Simulation summary

Compound & Space group & Case & Functional & Result \\
\hline
ErMnNi$_{4}$ & F-43m & - & HSE06 & DOS within ~0.2 eV of E$_{F}$ 0.346 states/eV per atom; spin polarization P close to the Fermi level -39.52 %; largest local magnetic moment (spin contribution) 4.296 Bohr magnetons \\
IrSi (iridium monosilicide) & P4/nmm & - & LDA & DOS within ~0.2 eV of E$_{F}$ 0.651 states/eV per atom \\
Cu$_{3}$Ge$_{2}$SiZr$_{3}$ & P-62m & - & LDA & DOS within ~0.2 eV of E$_{F}$ 0.513 states/eV per atom \\
OY$_{6}$ & P-31m & at the lattice parameters of Sc$_{6}$O & PBEsol & DOS within ~0.2 eV of E$_{F}$ 1.038 states/eV per atom \\